Simulation summary

We ran DFT-PBEsol on LiZrSe2 (P-3m1, trigonal) (r2SCAN structure) (remark: the lattice has imaginary phonons at 295 K in one or more functionals) and found that its a-axis ρ₀λ figure of merit in the constant-mean-free-path approximation is 12.6 ×10⁻¹⁶ Ω m², its ρ₀λ product along c (constant mean free path approximation) is 72.7 ×10⁻¹⁶ Ω m² and its product of bulk resistivity and electron mean free path ρ_0λ (constant λ, conductivity averaged over directions) is 17.4 ×10⁻¹⁶ Ω m². When SrAuSi3 (I4mm, tetragonal) (r2SCAN structure) is calculated with DFT-HSE06, the a-axis ρ₀λ figure of merit in the constant-mean-free-path approximation is 13.9 ×10⁻¹⁶ Ω m², the ρ₀λ product along c (constant mean free path approximation) is 59.8 ×10⁻¹⁶ Ω m² and the product of bulk resistivity and electron mean free path ρ_0λ (constant λ, conductivity averaged over directions) is 18.7 ×10⁻¹⁶ Ω m². When Zr5AlSb3 (P6_3/mcm, hexagonal) (r2SCAN structure) is calculated with LAK, the a-axis ρ₀λ figure of merit in the constant-mean-free-path approximation is 32.7 ×10⁻¹⁶ Ω m², the ρ₀λ product along c (constant mean free path approximation) is 30.0 ×10⁻¹⁶ Ω m² and the product of bulk resistivity and electron mean free path ρ_0λ (constant λ, conductivity averaged over directions) is 31.7 ×10⁻¹⁶ Ω m². We ran DFT-PBEsol on Pt2Mo-type VNi2 (Immm, orthorhombic) (remark: not checked against measurements) and found that its a-axis ρ₀λ figure of merit in the constant-mean-free-path approximation is 4.23 ×10⁻¹⁶ Ω m², its product of bulk resistivity and electron mean free path for current along b, with constant mean free path is 6.37 ×10⁻¹⁶ Ω m², its ρ₀λ product along c (constant mean free path approximation) is 18.2 ×10⁻¹⁶ Ω m² and its orientation-averaged ρ₀λ figure of merit in the constant-mean-free-path approximation is 6.69 ×10⁻¹⁶ Ω m². When NaSnS2 (R-3m, rhombohedral) (r2SCAN structure) is calculated with LAK (remark: the lattice has imaginary phonons at 295 K in one or more functionals), the a-axis ρ₀λ figure of merit in the constant-mean-free-path approximation is 17.0 ×10⁻¹⁶ Ω m², the ρ₀λ product along c (constant mean free path approximation) is 40.9 ×10⁻¹⁶ Ω m² and the product of bulk resistivity and electron mean free path ρ_0λ (constant λ, conductivity averaged over directions) is 21.1 ×10⁻¹⁶ Ω m². When BaPd5 (P6/mmm, hexagonal) (r2SCAN structure) is calculated with LAK, the a-axis ρ₀λ figure of merit in the constant-mean-free-path approximation is 14.9 ×10⁻¹⁶ Ω m², the ρ₀λ product along c (constant mean free path approximation) is 8.34 ×10⁻¹⁶ Ω m² and the product of bulk resistivity and electron mean free path ρ_0λ (constant λ, conductivity averaged over directions) is 11.8 ×10⁻¹⁶ Ω m². We ran DFT-HSE06 on Rb3Au7 (Cmmm) (r2SCAN structure, axes a < c < b) and found that its a-axis ρ₀λ figure of merit in the constant-mean-free-path approximation is 64.2 ×10⁻¹⁶ Ω m², its product of bulk resistivity and electron mean free path for current along b, with constant mean free path is 53.3 ×10⁻¹⁶ Ω m², its ρ₀λ product along c (constant mean free path approximation) is 19.8 ×10⁻¹⁶ Ω m² and its product of bulk resistivity and electron mean free path ρ_0λ (constant λ, conductivity averaged over directions) is 35.4 ×10⁻¹⁶ Ω m². When θ-CuAl2 (I4/mcm, tetragonal) is calculated with TASK (remark: not checked against measurements), the a-axis ρ₀λ figure of merit in the constant-mean-free-path approximation is 9.04 ×10⁻¹⁶ Ω m², the ρ₀λ product along c (constant mean free path approximation) is 7.36 ×10⁻¹⁶ Ω m² and the orientation-averaged ρ₀λ figure of merit in the constant-mean-free-path approximation is 8.40 ×10⁻¹⁶ Ω m². When Bi3Se4 (R-3m, rhombohedral) (r2SCAN structure) is calculated with DFT-r2SCAN (remark: without dispersion, so weakly bound layers or chains may lie too far apart), the a-axis ρ₀λ figure of merit in the constant-mean-free-path approximation is 24.8 ×10⁻¹⁶ Ω m², the ρ₀λ product along c (constant mean free path approximation) is 110 ×10⁻¹⁶ Ω m² and the product of bulk resistivity and electron mean free path ρ_0λ (constant λ, conductivity averaged over directions) is 33.4 ×10⁻¹⁶ Ω m². When monoclinic TaS3 (P21/m) (r2SCAN structure, axes b < a < c) is calculated with DFT-HSE06 (remark: without dispersion, so weakly bound layers or chains may lie too far apart), the product of bulk resistivity and electron mean free path ρ_0λ (constant λ, conductivity averaged over directions) is 67.0 ×10⁻¹⁶ Ω m². When HgCd2 (I4/mmm) (r2SCAN structure) is calculated with DFT-HSE06, the a-axis ρ₀λ figure of merit in the constant-mean-free-path approximation is 10.6 ×10⁻¹⁶ Ω m², the ρ₀λ product along c (constant mean free path approximation) is 11.1 ×10⁻¹⁶ Ω m² and the product of bulk resistivity and electron mean free path ρ_0λ (constant λ, conductivity averaged over directions) is 10.8 ×10⁻¹⁶ Ω m². When BaBi3 (Pm-3m) (r2SCAN structure) is calculated with DFT-HSE06 (remark: without dispersion, so weakly bound layers or chains may lie too far apart; the lattice has imaginary phonons at 295 K in one or more functionals), the ρ₀λ product (constant mean free path approximation) is 13.6 ×10⁻¹⁶ Ω m². We ran LAK on YBi2Cu2O4Se2 (I4/mmm) (r2SCAN structure) and found that its a-axis ρ₀λ figure of merit in the constant-mean-free-path approximation is 33.0 ×10⁻¹⁶ Ω m², its ρ₀λ product along c (constant mean free path approximation) is 1850 ×10⁻¹⁶ Ω m² and its product of bulk resistivity and electron mean free path ρ_0λ (constant λ, conductivity averaged over directions) is 49.1 ×10⁻¹⁶ Ω m². When 3R-Nb2CS2 (r2SCAN structure) is calculated with LAK (remark: without dispersion, so weakly bound layers or chains may lie too far apart), the a-axis ρ₀λ figure of merit in the constant-mean-free-path approximation is 13.1 ×10⁻¹⁶ Ω m², the ρ₀λ product along c (constant mean free path approximation) is 183 ×10⁻¹⁶ Ω m² and the product of bulk resistivity and electron mean free path ρ_0λ (constant λ, conductivity averaged over directions) is 18.9 ×10⁻¹⁶ Ω m². We ran DFT-r2SCAN on BaHg (Pm-3m, cubic) (r2SCAN structure) and found that its ρ₀λ product (constant mean free path approximation) is 14.4 ×10⁻¹⁶ Ω m². We ran LAK on NiPdAs (P-62m) (r2SCAN structure) and found that its a-axis ρ₀λ figure of merit in the constant-mean-free-path approximation is 14.3 ×10⁻¹⁶ Ω m², its ρ₀λ product along c (constant mean free path approximation) is 11.6 ×10⁻¹⁶ Ω m² and its product of bulk resistivity and electron mean free path ρ_0λ (constant λ, conductivity averaged over directions) is 13.2 ×10⁻¹⁶ Ω m². When BaCu2P4 (Fddd) (r2SCAN structure, axes a < b < c) is calculated with r2SCAN+SOC, the a-axis ρ₀λ figure of merit in the constant-mean-free-path approximation is 106 ×10⁻¹⁶ Ω m², the product of bulk resistivity and electron mean free path for current along b, with constant mean free path is 90.3 ×10⁻¹⁶ Ω m², the ρ₀λ product along c (constant mean free path approximation) is 98.2 ×10⁻¹⁶ Ω m² and the product of bulk resistivity and electron mean free path ρ_0λ (constant λ, conductivity averaged over directions) is 97.6 ×10⁻¹⁶ Ω m². When ZrGa2 (Cmmm) (r2SCAN structure, axes a < c < b) is calculated with DFT-r2SCAN, the a-axis ρ₀λ figure of merit in the constant-mean-free-path approximation is 14.4 ×10⁻¹⁶ Ω m², the product of bulk resistivity and electron mean free path for current along b, with constant mean free path is 17.6 ×10⁻¹⁶ Ω m², the ρ₀λ product along c (constant mean free path approximation) is 26.5 ×10⁻¹⁶ Ω m² and the product of bulk resistivity and electron mean free path ρ_0λ (constant λ, conductivity averaged over directions) is 18.3 ×10⁻¹⁶ Ω m². We ran DFT-r2SCAN on LaRh3 (P6_3/mmc, hexagonal) (r2SCAN structure) and found that its a-axis ρ₀λ figure of merit in the constant-mean-free-path approximation is 12.5 ×10⁻¹⁶ Ω m², its ρ₀λ product along c (constant mean free path approximation) is 14.9 ×10⁻¹⁶ Ω m² and its product of bulk resistivity and electron mean free path ρ_0λ (constant λ, conductivity averaged over directions) is 13.2 ×10⁻¹⁶ Ω m². When L21 CuAuZn2 (r2SCAN structure) is calculated with DFT-r2SCAN (remark: the lattice has imaginary phonons at 295 K in one or more functionals), the ρ₀λ product (constant mean free path approximation) is 8.04 ×10⁻¹⁶ Ω m². When HfOsSi (P-62m, hexagonal) (r2SCAN structure) is calculated with DFT-r2SCAN, the a-axis ρ₀λ figure of merit in the constant-mean-free-path approximation is 33.8 ×10⁻¹⁶ Ω m², the ρ₀λ product along c (constant mean free path approximation) is 6.88 ×10⁻¹⁶ Ω m² and the product of bulk resistivity and electron mean free path ρ_0λ (constant λ, conductivity averaged over directions) is 14.7 ×10⁻¹⁶ Ω m². We ran DFT-HSE06 on V8N (P4_2/mnm, tetragonal) (r2SCAN structure) and found that its a-axis ρ₀λ figure of merit in the constant-mean-free-path approximation is 14.3 ×10⁻¹⁶ Ω m², its ρ₀λ product along c (constant mean free path approximation) is 6.20 ×10⁻¹⁶ Ω m² and its product of bulk resistivity and electron mean free path ρ_0λ (constant λ, conductivity averaged over directions) is 9.94 ×10⁻¹⁶ Ω m². We ran TASK on NiCuSb2 (P-3m1) (remark: not checked against measurements) and found that its a-axis ρ₀λ figure of merit in the constant-mean-free-path approximation is 10.4 ×10⁻¹⁶ Ω m², its ρ₀λ product along c (constant mean free path approximation) is 16.0 ×10⁻¹⁶ Ω m² and its orientation-averaged ρ₀λ figure of merit in the constant-mean-free-path approximation is 11.8 ×10⁻¹⁶ Ω m². We ran DFT-HSE06 on Zr2Si (I4/mcm, tetragonal) (r2SCAN structure) and found that its a-axis ρ₀λ figure of merit in the constant-mean-free-path approximation is 31.5 ×10⁻¹⁶ Ω m², its ρ₀λ product along c (constant mean free path approximation) is 11.8 ×10⁻¹⁶ Ω m² and its product of bulk resistivity and electron mean free path ρ_0λ (constant λ, conductivity averaged over directions) is 20.3 ×10⁻¹⁶ Ω m².